Calculated properties

Q: What does r2SCAN+rVV10 give for perovskite KTaO3 (stress-free, space group Pm-3m) (remark: not checked against measurements)?
A: The shortest pseudocubic lattice constant is 3.982 Å, the middle pseudocubic lattice constant is 3.982 Å, the longest pseudocubic lattice constant is 3.982 Å, the volume per formula unit is 63.14 Å3 and the maximum atomic displacement from ideal positions is 0.00 Å.

Task: estimate the DFT-HSE06 result for a gold dopant on a germanium site in alpha-quartz GeO2 [P3121] (remark: spin-orbit coupling matters here, and is left out; less sure for a partly filled d or f shell; a charge may not be stable; the host's gap may be too narrow).
Answer: E(0/+) - E_VBM 1.84 eV, E_CBM - E(0/+) 3.74 eV, E(2-/-) - E_VBM 5.12 eV, E_CBM - E(2-/-) 0.47 eV, E(3-/2-) - E_VBM 5.13 eV and E_CBM - E(3-/2-) 0.45 eV

Q: What does ωB97M-V//ωB97X-D3(BJ) give for the gas-phase abstraction Ir(cod)Cp + CH3 → Ir(cyclo[CH2CH2CHCHCH2CHCHCH])Cp + CH4 (cod: 1,5-cyclooctadiene)?
A: The Eckart tunneling correction factor for the highest transition state at 100 °C is 6.2, the Eckart tunneling correction factor for the highest transition state at 200 °C is 3, the Eckart tunneling correction factor for the highest transition state at 300 °C is 2.1 and the Eckart tunneling correction factor for the highest transition state at 400 °C is 1.7.

Q: What does r2SCAN+rVV10 on rescaled rev-vdW-DF2 geometries give for the Mo(111) slab with a single Ta-for-Mo substitution at 2.5 Å depth (remark: the same calculation in rev-vdW-DF2 missed its lab check on pure metals)?
A: The formation energy of substitutional Ta on the Mo site (referenced to the elemental solids) is -0.34 eV and the energy change on moving the impurity to this site from an equivalent site 5.2 Å below the surface is 0.05 eV.

Task: estimate the RPBE//r2SCAN+rVV10 result for the ligand transfer F* + Al(CH3)3 → CH3* + AlF(CH3)2, which hands CH3 to a top Al atom (originally bonded to 2 O and 2 F) on F-terminated α-Al2O3(0001) (10.2 F/nm²) (1.37 nm² cell) (remark: r2SCAN+rVV10 missed its lab check on barriers; a higher saddle may lie on the way; a more strongly bound state lies off this path; the saddle may be that of another motion; the starting site has a lower form).
Answer: highest overall barrier between any state and a later state, with the desorption step counted 0.11 eV

Q: What does PBEsol at r2SCAN's lattice give for an interstitial hydrogen atom paired with a nitrogen vacancy in AlN (charge -1, C1 but nearly Cs symmetry)?
A: The average distance between the defect H atom and 2 neighboring Al atoms is 1.650 Å.

Q: What does DFT-HSE06 give for a nitrogen dopant on an oxygen site paired with a calcium dopant on an yttrium site in cubic Y2O3 (charge +1, spin 1/2, on the Y site with 6 O at a mean 2.28 Å, about C1 symmetry, nucleus: N with 1 O at 1.39 Å, 1 Ca at 2.36 Å and 2 Y at 2.45 to 2.61 Å, part of the defect and with the most spin)?
A: The smallest-magnitude principal value of the ¹⁴N hyperfine tensor is -10.1 MHz, the principal component of A(¹⁴N) with the second-largest magnitude is -13.2 MHz, the A(¹⁴N) principal value (largest in magnitude) is 93.4 MHz and the core contribution to A_iso(¹⁴N) is -34.9 MHz.

Task: estimate the rev-vdW-DF2//r2SCAN+rVV10 result for the reaction AlCH3(g) + H* → AlH(CH3)* (insertion in a surface bond) at a surface Ga atom on H-passivated GaN(0001) (H on three top atoms in four, 1.05 nm² cell) (remark: not checked against measurements; a higher saddle may lie on the way; a lower path may exist).
Answer: activation energy from the adsorbed state 2.65 eV, transition-state energy relative to the separated reactants 0.02 eV and reverse barrier 2.14 eV

Q: What does DFT-r2SCAN give for a Zn atom (bonded to 4 O; 3.78 Å from the defect) at an O vacancy (charge 0; the missing O was bonded to 2 Ga and 2 Zn; nearest metals Ga at 1.5 Å, Zn at 1.5 Å, Ga at 1.9 Å, Zn at 2.9 Å and Ga at 3.5 Å) in Ga-Zn-O in the amorphous phase (Ga:Zn at. ratio 1:2) (remark: such values missed their lab check; a learned potential made the glass)?
A: The ⁶⁷Zn C_Q is 32.2 MHz and the ηQ is 0.24.

Q: What does harmonic transition-state theory on optB88-vdW//rev-vdW-DF2 give for SiH3Cl* → SiH2Cl* + H* on the Si-terminated TaSi2(10-12) surface with 3.9 N(CH3)2/nm² preadsorbed (1.53 nm² cell) (remark: the same calculation in rev-vdW-DF2 missed its lab check on clean surfaces' barriers; the surface itself rearranges; the layer rearranges into a higher form than its reference, and a lower one may exist; the saddle has no imaginary mode on a rigid slab)?
A: The common logarithm of the rate constant of the back reaction in s⁻¹ per site, at 300 °C and unit coverages is 7.1.

Q: What does r2SCAN on HSE06 geometries give for a silicon dopant on an arsenic site paired with antisite gallium on the arsenic sublattice in GaAs (charge +1, spin 1, about Cs symmetry, nucleus: Ga with 3 Ga at 2.55 to 2.59 Å, part of the defect and with the most spin) (remark: the ground state is unsure)?
A: The site spin magnetisation (Voronoi-cell integration) is 0.482 electrons.

Q: What does a mean-field microkinetic model on RPBE//rev-vdW-DF2 (worse than guessing on published processes) give for thermal ALD of TiSi2 on Si/Ti-terminated C54-TiSi2(131) (axes a < b < c) from Ti(CH3)2Cp2, then SiCl4, then H2 (doses: 10 Pa for 2 s then 100 Pa for 10 s then 100 Pa for 10 s, with 5 s purges) (remark: this model missed its lab check; the model has no sink for the precursor's carbon, so any that stays limits growth; no growth of TiSi2, with solid TiC favoured; that may be false, as this functional puts deposition too far uphill)?
A: The net Si gain per ALD cycle at a substrate temperature of 100 °C is 0.00 atoms/nm², the net Ti gain per ALD cycle at a substrate temperature of 100 °C is 0.00 atoms/nm², the net Si gain per ALD cycle at a substrate temperature of 200 °C is 0.00 atoms/nm², the net Ti gain per ALD cycle at a substrate temperature of 200 °C is 0.00 atoms/nm², the net Si gain per ALD cycle at a substrate temperature of 300 °C is 0.00 atoms/nm² and the net Ti gain per ALD cycle at a substrate temperature of 300 °C is 0.00 atoms/nm².

Q: What does DFT-r2SCAN give for gold interstitial in amorphous Ti37Al27C36 (relaxed from the largest voids, mean over sites) (remark: this method missed its lab check; a learned potential made the glass; an estimate, as the glass settled further at some sites; single hops understate the barrier to diffusion)?
A: The dissolution energy at the saddle point of the lowest-barrier hop, relative to bulk Au is 0.60 eV.

Task: estimate the DFT-r2SCAN result for an O atom (bonded to 2 In and 1 Zn; to 2 In, 1 Ga and 1 Zn without the defect; 2.87 Å from the defect) at an O vacancy (charge +2; the missing O was bonded to 2 Ga and 2 Zn; nearest metals Ga at 2.0 Å, Zn at 2.4 Å, Ga at 2.8 Å, Zn at 2.9 Å and Zn at 3.3 Å) in amorphous In-Ga-Zn-O (In:Ga:Zn = 1:4:1) (remark: not checked against measurements; a learned potential made the glass; without the cell's charged background, about 0.2 eV higher per unit of positive charge; with the core hole its sign may differ).
Answer: ΔEB(O 1s, initial state) with respect to the pristine-film O average -0.70 eV and defect-induced initial-state shift in the O 1s binding energy of the same atom -0.19 eV

Q: What does r2SCAN+rVV10 give for a surface Al atom (bonded to 9 Al, and to C of the adsorbate; 0.1 Å above the adsorbate-free surface's top heavy atom) beside reacted hexafluorobutadiene (split into 2 × F (on Al) and C4F4 (on Al)) on bare Al(111) slab (coverage 0.91 per nm²) (remark: other products may be lower)?
A: The minimum bond distance r_min(Al–Al) is 2.75 Å, the upper end of the Al–Al bond-length range is 2.99 Å and the interatomic distance of the Al-C bond (substrate to adsorbate) is 1.99 Å.

Task: estimate the TASK result for F interstitial near the amorphous HfO2/amorphous InGaZn4O7 interface (0.4 Å into the amorphous InGaZn4O7 from interface 2, bonded to 2 Hf at charge +1, bonded to 1 Hf at charge -1) (remark: one site in one model; a metastable level in HSE06; the glass itself may hold the carrier; includes a wider rearrangement of the stack; the defect moves or rebonds away from this site; not converged with the cell's size; its depth differs with its charge; the same calculation in HSE06 missed its lab check).
Answer: (0/-1) charge transition level above the a-InGaZn4O7 VBM 0.14 eV